Simulation summary

Calculations on the surface reaction CH2CHCH2NC* → CH2CHCHNC* + H* on the Ni-terminated δ-Ni2Si(100) surface (axes b < a < c) with harmonic transition-state theory on optB88-vdW//rev-vdW-DF2 (remark: the same calculation in rev-vdW-DF2 missed its lab check on barriers) yield a log10(k_f/s⁻¹) at 200 °C of 3.9, a log10(k_f/s⁻¹) at 300 °C of 5.4, a log10(k_f/s⁻¹) at 400 °C of 6.6 and a log10 of the reverse rate constant in s⁻¹ at 300 °C, per site at unit coverages of 7.6. Calculations on decomposition of adsorbed Ti(NH3)Br to adsorbed TiBr and adsorbed NH3 on N/Ti-terminated TiN(100) with harmonic transition-state theory on rev-vdW-DF2 (remark: this method missed its lab check on barriers) yield a log10(k_f/s⁻¹) at 200 °C of 6.7, a log10(k_f/s⁻¹) at 300 °C of 7.7 and a log10(k_f/s⁻¹) at 400 °C of 8.4. Calculations on the reaction AlH2(Cp)* → AlH(Cp)* + H* on Al-terminated γ-TiAl(110) with harmonic transition-state theory on optB88-vdW//rev-vdW-DF2 (remark: the same calculation in rev-vdW-DF2 missed its lab check on barriers; a bond is so stretched that an adsorbate may be little more than its pieces; the saddle has no imaginary mode on a rigid slab; the path may not begin at the reactant's pose) yield a log10(k_f/s⁻¹) at 200 °C of 10.6, a log10(k_f/s⁻¹) at 300 °C of 10.9 and a log10(k_f/s⁻¹) at 400 °C of 11.2. Calculations on the surface reaction HF* + O* → OH* + F* on the Mo(321) surface with harmonic transition-state theory on RPBE//rev-vdW-DF2 yield a common logarithm of the rate constant of the forward reaction in s⁻¹ per site, at 200 °C and unit coverages of 10.7, a common logarithm of the rate constant of the forward reaction in s⁻¹ per site, at 300 °C and unit coverages of 10.9, a common logarithm of the rate constant of the forward reaction in s⁻¹ per site, at 400 °C and unit coverages of 11.1 and a log10 of the reverse rate constant in s⁻¹ at 300 °C, per site at unit coverages of -0.5. Calculations on the PtSi(011) surface step from NH3* + F* to NH2* + HF* (terminating layer Si, crystal axes b < a < c) with harmonic transition-state theory on optB88-vdW//rev-vdW-DF2 (remark: the same calculation in rev-vdW-DF2 missed its lab check on barriers; the saddle is mainly another motion than the bond's breaking) yield a common logarithm of the rate constant of the forward reaction in s⁻¹ per site, at 200 °C and unit coverages of -1.6, a common logarithm of the rate constant of the forward reaction in s⁻¹ per site, at 300 °C and unit coverages of 0.9, a common logarithm of the rate constant of the forward reaction in s⁻¹ per site, at 400 °C and unit coverages of 2.7 and a log10 of the reverse rate constant in s⁻¹ at 300 °C, per site at unit coverages of 11.8. With harmonic transition-state theory on rev-vdW-DF2, we obtain for the reaction HF* + O* → OH* + F* on Al-terminated θ-CuAl2(001) (remark: this method missed its lab check on barriers; a lower minimum lies just before the saddle) a common logarithm of the rate constant of the forward reaction in s⁻¹ per site, at 200 °C and unit coverages of 6.9, a common logarithm of the rate constant of the forward reaction in s⁻¹ per site, at 300 °C and unit coverages of 7.8 and a common logarithm of the rate constant of the forward reaction in s⁻¹ per site, at 400 °C and unit coverages of 8.4. With harmonic transition-state theory on RPBE//rev-vdW-DF2, we obtain for the loss of one F atom from adsorbed Al(C2H5)2F to the Al/Ni-terminated NiAl(110) surface, leaving Al(C2H5)2* and F* a log10(k_f/s⁻¹) at 200 °C of 8.5, a log10(k_f/s⁻¹) at 300 °C of 9.4, a log10(k_f/s⁻¹) at 400 °C of 9.9, a log10 of the reverse rate constant in s⁻¹ at 300 °C, per site at unit coverages of 12.0 and a log10 of the reactive sticking probability at 300 °C of -5.4. With harmonic transition-state theory on r2SCAN+rVV10//rev-vdW-DF2, we obtain for the reaction SiH3N(CH3)2* → N(CH3)2* + SiH3* on Si-terminated IrSi(011) (axes b < a < c) precovered with 3.8 PF3 per nm² (1.57 nm² cell) (remark: the same calculation in rev-vdW-DF2 missed its lab check on clean surfaces' barriers; only an estimate, as no saddle converged; may be too fast, as any rise to the separated fragments isn't counted) a log10(k_f/s⁻¹) at 200 °C of -3.8, a log10(k_f/s⁻¹) at 300 °C of -0.8, a log10(k_f/s⁻¹) at 400 °C of 1.3 and a log10(reaction probability per collision from the gas) at 300 °C, site blocking by the layer ignored of -12.6. With harmonic transition-state theory on rev-vdW-DF2, we obtain for CHNH2* dissociation into NH2* and CH* on Ru(10-11) (remark: this method missed its lab check on barriers) a log10(k_f/s⁻¹) at 200 °C of 4.4, a log10(k_f/s⁻¹) at 300 °C of 6.0, a log10(k_f/s⁻¹) at 400 °C of 7.1 and a log10 of the reverse rate constant in s⁻¹ at 300 °C, per site at unit coverages of -6.0. Calculations on Rh(CH2CHCH2)(a) → Rh(a) + CH2CHCH2(a) on the (211) face of rhodium with harmonic transition-state theory on rev-vdW-DF2 (remark: this method missed its lab check on barriers; no saddle was found on the path) yield a log10(k_f/s⁻¹) at 200 °C of 12.5, a log10(k_f/s⁻¹) at 300 °C of 12.7, a log10(k_f/s⁻¹) at 400 °C of 12.9 and a log10 of the reverse rate constant in s⁻¹ at 300 °C, per site at unit coverages of 11.6. With harmonic transition-state theory on RPBE//rev-vdW-DF2, we obtain for the loss of one H atom from adsorbed AlH2F to the Al/Ir-terminated IrAl(110) surface, leaving AlHF* and H* (remark: a bond is so stretched that an adsorbate may be little more than its pieces) a log10(k_f/s⁻¹) at 200 °C of 12.9, a log10(k_f/s⁻¹) at 300 °C of 13.0, a log10(k_f/s⁻¹) at 400 °C of 13.1 and a log10 of the reverse rate constant in s⁻¹ at 300 °C, per site at unit coverages of 10.1. Calculations on the loss of one H atom from adsorbed Co(CH2CHCH2)(CO)3 to the Co/Si-terminated CoSi(100) surface, leaving Co(CH2CHCH)(CO)3* and H* with harmonic transition-state theory on RPBE//rev-vdW-DF2 yield a log10(k_f/s⁻¹) at 200 °C of 11.9, a log10(k_f/s⁻¹) at 300 °C of 12.3, a log10(k_f/s⁻¹) at 400 °C of 12.5, a log10 of the reverse rate constant in s⁻¹ at 300 °C, per site at unit coverages of 9.5 and a log10 of the reactive sticking probability at 300 °C of -6.2.